Calculated properties

1. aqueous cleavage of the Ge-Si bond of GeH-Si at a corner of a ten-atom cage cut from silicon and capped with H, as on a (111) face, with Si elsewhere (a cluster model of SiGe) by HF, 3 further explicit waters, etchant at 1 mol/L, direct path with no adduct: LC-ωPBE-D3(BJ)/SMD//B3LYP-D4 (remark: this method missed its lab check; the change with temperature is unreliable; ωB97M-V's barriers for Ge and SiGe are far above those from measured etch rates) log10 of the Eyring rate per bond in s⁻¹ (80 °C, 1 mol/L of etchant) -17.8